DFT results

PBEsol predicts that cubic perovskite BaMoO3 (#221) has a volume of 13 Å³/atom.